First-principles data

rev-vdW-DF2 gives adsorbed CHOH on Rh(111) with preadsorbed CO at 9.9 per nm² (surface cell area 1.01 nm²) a d(C_ads–Rh_surf), shortest of 2.02 Å, a d(O_ads–Rh_surf), shortest of 2.29 Å, a d(C–H) in the adsorbate of 1.10 Å, a d(C–O) in the adsorbate of 1.40 Å and a d(O–H) in the adsorbate of 0.99 Å. rev-vdW-DF2 gives CH3C(CH2)OH adsorbed on Al/Rh-terminated RhAl(110) a d(C_ads–Rh_surf), shortest of 2.21 Å, a d(O_ads–Al_surf), shortest of 2.10 Å, a longest C-C bond length in the adsorbate of 1.51 Å and a d(C–O) in the adsorbate of 1.46 Å.